Simulation summary

Q: What does DFT-PBE give for the monoclinic CdTaVO6(010) surface (Cm) (film thickness 5.5 Å) (remark: doubtful: it includes the strain energy of another functional's geometry)?
A: The surface formation energy is 0.68 J m-2.

Task: estimate the PET-OMAD-S (machine-learned potential) result for the (11-20) surface of MgCdS2 (P3m1) (8.1 Å film).
Answer: surface formation energy 0.47 J m-2

Task: estimate the PET-OMAD-S (machine-learned potential) result for Ga replacing Cd in monoclinic Cd2AsP3 (C2) (1-in-8 replacement).
Answer: substitution energy E_sub 0.30 eV

Task: estimate the DFT-PBE result for the bcc Fe(111) surface (film thickness 5.7 Å).
Answer: average nearest-neighbor distance 2.406 Å, film thickness t from the outermost nuclear positions 4.807 Å and separation of the closest pair of atoms 2.404 Å

Q: What does MACE-MPA-0+D3(BJ) (machine-learned potential) give for monoclinic ScCu2InO4 (C2/m)?
A: The G_VRH is 36.00 GPa, the isotropic Young's modulus in the Voigt–Reuss–Hill (VRH) scheme is 98.84 GPa, the VRH Poisson's ratio is 0.373, the longitudinal acoustic velocity (polycrystalline average) is 5.718 km/s, the S-wave velocity of the polycrystalline material is 2.575 km/s and the ΘD (elastic) is 363.9 K.

Task: estimate the PBE+D3(BJ) result for S substituting for Te (site 1 of 6) in BiSb5Te6 (P3m1) (1 in 18).
Answer: unit-cell parameter a 4.291 Å, lattice constant c 23.44 Å, ⟨dNN⟩ (dopant site, 3-fold coordination) 2.707 Å and ΔV_atom/V_atom -0.971 %

Q: What does HSE06@PBE give for the trigonal CaCd2As2(11-20) surface (P-3m1) (film thickness 4.5 Å)?
A: The VBM depth below vacuum is 5.06 eV.

Task: estimate the DFT-PBEsol result for the rhombohedral NiMn(10-10) surface (R-3m) (film thickness 3.5 Å) (remark: doubtful).
Answer: surface formation energy 3.15 J m-2

Q: What does AM05 give for the (001) facet of niningerite (MgS) (film thickness 10.4 Å)?
A: The computed VBM–CBM gap is 2.81 eV.

Task: estimate the DFT-PBE result for orthorhombic Sc3InAlN5 (Imm2).
Answer: volume 11.3 Å^3/atom

Q: What does MACE-MPA-0 (machine-learned potential) give for a neutral Ge-site vacancy (site 1 of 7) in orthorhombic Ge7Sn (Pmn21) (Ge-rich case, periodic cell with 32 atoms)?
A: The defect formation energy is 1.25 eV.

Task: estimate the DFT-PBEsol result for a neutral Ti-site vacancy in C49 TiSi2 (Si-rich case, periodic cell with 30 atoms).
Answer: defect formation energy 0.96 eV